Computed values

gas-phase reaction In(NMe2)3 → In(NMe2)2 + NMe2 by ωB97M-V//PBE0-D3(BJ) (remark: not checked against measurements) → BDE at 298 K 232.4 kJ/mol, Gibbs energy change on reaction at 298 K and 1 bar 176 kJ/mol, Gibbs energy change on reaction at 500 K and 1 bar 135 kJ/mol, Gibbs energy change on reaction at 700 K and 1 bar 94 kJ/mol
gas-phase reaction Mg(guan)2 → Mg(guan) + guan, guan: N,N'-diisopropyl-2-dimethylamidoguanidinato by r2SCAN-D4//PBE0-D3(BJ) (remark: not checked against measurements) → BDE at 298 K 413.8 kJ/mol
gas-phase reaction Zr(CF3)(OMe)3 → Zr(OMe)3 + CF3 by ωB97M-V//PBE0-D3(BJ) (remark: not checked against measurements) → BDE at 298 K 320.2 kJ/mol, Gibbs energy change on reaction at 298 K and 1 bar 265 kJ/mol, Gibbs energy change on reaction at 500 K and 1 bar 224 kJ/mol, Gibbs energy change on reaction at 700 K and 1 bar 184 kJ/mol
gas-phase reaction Sn(acac)2 → Sn(acac) + acac, acac: acetylacetonato by PBE0-D3(BJ) (remark: not checked against measurements) → BDE at 298 K 336.8 kJ/mol, ΔS_rxn at 298 K and 1 bar 212 J/(mol K)
gas-phase reaction AlCl2(OCH2CF3) → AlCl2 + OCH2CF3 by PBE0-D3(BJ) (remark: not checked against measurements) → BDE at 298 K 458.7 kJ/mol, ΔS_rxn at 298 K and 1 bar 192 J/(mol K)
gas-phase reaction In(dmp) → In + dmp, dmp: 3-dimethylaminopropyl by r2SCAN-D4//PBE0-D3(BJ) (remark: not checked against measurements; spin-orbit coupling is treated only roughly) → BDE at 298 K 225.1 kJ/mol
the gas-phase reaction MnEt(CO)5 → MnEt(CO)4 + CO by ωB97M-V//PBE0-D3(BJ) (remark: this method missed its lab check) → BDE at 298 K 84.0 kJ/mol, Gibbs energy change on reaction at 298 K and 1 bar 42 kJ/mol, Gibbs energy change on reaction at 500 K and 1 bar 11 kJ/mol, Gibbs energy change on reaction at 700 K and 1 bar -19 kJ/mol
the gas-phase reaction MoFCl4 → MoCl4 + F by CCSD(T)//PBE0-D3(BJ) → BDE at 298 K 315.7 kJ/mol
gas-phase reaction CuCl(py) → CuCl + pyridine, py: pyridine by PBE0-D3(BJ) (remark: this method missed its lab check) → BDE at 298 K 185.3 kJ/mol, ΔS_rxn at 298 K and 1 bar 151 J/(mol K)
the gas-phase reaction GeF4(CO) → GeF4 + CO by r2SCAN-D4//PBE0-D3(BJ) (remark: not checked against measurements; a ligand is only loosely held) → BDE at 298 K 6.3 kJ/mol
gas-phase reaction CuCp(CO) → CuCp + CO by PBE0-D3(BJ) (remark: this method missed its lab check) → BDE at 298 K 205.3 kJ/mol, ΔS_rxn at 298 K and 1 bar 154 J/(mol K)
the gas-phase reaction NbCl5(OMe2) → NbCl5 + Me2O by ωB97M-V//PBE0-D3(BJ) (remark: not checked against measurements) → BDE at 298 K 76.6 kJ/mol, Gibbs energy change on reaction at 298 K and 1 bar 30 kJ/mol, Gibbs energy change on reaction at 500 K and 1 bar -2 kJ/mol, Gibbs energy change on reaction at 700 K and 1 bar -32 kJ/mol
gas-phase reaction HfCp2(OH)2 → HfCp2(OH) + OH by ωB97M-V//PBE0-D3(BJ) (remark: not checked against measurements) → BDE at 298 K 469.7 kJ/mol, Gibbs energy change on reaction at 298 K and 1 bar 418 kJ/mol, Gibbs energy change on reaction at 500 K and 1 bar 383 kJ/mol, Gibbs energy change on reaction at 700 K and 1 bar 350 kJ/mol
the gas-phase reaction ScHCl2 → ScCl2 + H by PBE0-D3(BJ) (remark: not checked against measurements) → BDE at 298 K 275.8 kJ/mol, ΔS_rxn at 298 K and 1 bar 105 J/(mol K)
the gas-phase reaction TaF4(OiPr) → TaF3(OiPr) + F by CCSD(T)//PBE0-D3(BJ) → BDE at 298 K 590.4 kJ/mol
gas-phase reaction IrCl(CO)2 → IrCl(CO) + CO by CCSD(T)//PBE0-D3(BJ) (remark: not checked against measurements; spin-orbit coupling is treated only roughly) → BDE at 298 K 258.1 kJ/mol
gas-phase reaction InH2Br → InH2 + Br by PBE0-D3(BJ) (remark: not checked against measurements) → BDE at 298 K 356.3 kJ/mol, ΔS_rxn at 298 K and 1 bar 122 J/(mol K)
the gas-phase reaction Cr(vtms)(CO)5 → Cr(CO)5 + SiMe3(vinyl), vtms: vinyltrimethylsilane by PBE0-D3(BJ) (remark: this method missed its lab check) → BDE at 298 K 116.2 kJ/mol, ΔS_rxn at 298 K and 1 bar 194 J/(mol K)
gas-phase reaction BF3(PMe3) → BF3 + PMe3 by CCSD(T)//PBE0-D3(BJ) → BDE at 298 K 57.1 kJ/mol
gas-phase reaction GeF2Cl2 → GeFCl2 + F by r2SCAN-D4//PBE0-D3(BJ) → BDE at 298 K 494.8 kJ/mol
gas-phase reaction NH2Br → NHBr + H by ωB97M(2)//PBE0-D3(BJ) (remark: not checked against measurements) → BDE at 298 K 392.2 kJ/mol
gas-phase reaction WO2(OEt)2 → WO2(OEt) + OEt by ωB97M-V//PBE0-D3(BJ) (remark: not checked against measurements) → BDE at 298 K 434.7 kJ/mol, Gibbs energy change on reaction at 298 K and 1 bar 378 kJ/mol, Gibbs energy change on reaction at 500 K and 1 bar 337 kJ/mol, Gibbs energy change on reaction at 700 K and 1 bar 297 kJ/mol
gas-phase reaction MnCp(CO)2(PF3) → MnCp(CO)(PF3) + CO by PBE0-D3(BJ) (remark: this method missed its lab check; a ground state's spin is unsure) → BDE at 298 K 211.7 kJ/mol, ΔS_rxn at 298 K and 1 bar 181 J/(mol K)
gas-phase reaction CH2 → CH + H by PBE0-D3(BJ) → BDE at 298 K 440.2 kJ/mol, ΔS_rxn at 298 K and 1 bar 102 J/(mol K)
the gas-phase reaction Hf(OH)4 → Hf(OH)3 + OH by ωB97M-V//PBE0-D3(BJ) (remark: not checked against measurements) → BDE at 298 K 539.6 kJ/mol, Gibbs energy change on reaction at 298 K and 1 bar 501 kJ/mol, Gibbs energy change on reaction at 500 K and 1 bar 475 kJ/mol, Gibbs energy change on reaction at 700 K and 1 bar 450 kJ/mol
the gas-phase reaction Ni(CO)3(OH2) → Ni(CO)3 + H2O by ωB97M(2)//PBE0-D3(BJ) (remark: this method missed its lab check) → BDE at 298 K 47.9 kJ/mol
the gas-phase reaction SnCl3 → SnCl2 + Cl by PBE0-D3(BJ) → BDE at 298 K 189.4 kJ/mol, ΔS_rxn at 298 K and 1 bar 123 J/(mol K)
gas-phase reaction Zr(SiMe3)Cl3 → ZrCl3 + SiMe3 by CCSD(T)//PBE0-D3(BJ) (remark: not checked against measurements) → BDE at 298 K 235.8 kJ/mol
gas-phase reaction ZnMeCl → ZnMe + Cl by PBE0-D3(BJ) → BDE at 298 K 450.3 kJ/mol, ΔS_rxn at 298 K and 1 bar 130 J/(mol K)
gas-phase reaction GeCl3(NCO) → GeCl3 + NCO by ωB97M(2)//PBE0-D3(BJ) (remark: not checked against measurements) → BDE at 298 K 390.8 kJ/mol
gas-phase reaction SiH3(hfac) → SiH3 + hfac, hfac: hexafluoroacetylacetonato by ωB97M-V//PBE0-D3(BJ) (remark: not checked against measurements) → BDE at 298 K 408.9 kJ/mol, Gibbs energy change on reaction at 298 K and 1 bar 355 kJ/mol, Gibbs energy change on reaction at 500 K and 1 bar 317 kJ/mol, Gibbs energy change on reaction at 700 K and 1 bar 280 kJ/mol
gas-phase reaction InBr3(NCMe) → InBr3 + MeCN, NCMe: acetonitrile by ωB97M(2)//PBE0-D3(BJ) (remark: this method missed its lab check) → BDE at 298 K 81.7 kJ/mol